Simulation summary

At the DFT (r2SCAN) level, hexagonal intermetallic CeNi5Sn in P63/mmc shows a ħω_p of 1.60 eV, an rms Fermi velocity ⟨v_F²⟩^(1/2) of 1.40 ×10⁵ m/s, a resistivity–mean free path product (ρλ) of 28.6 ×10⁻¹⁶ Ω m², a minimum unscreened plasma frequency of 1.54 eV, a plasma frequency along the direction where it is highest of 1.71 eV and a product of bulk resistivity and mean free path (ρ_0λ) along the optimal axis of 26.2 ×10⁻¹⁶ Ω m².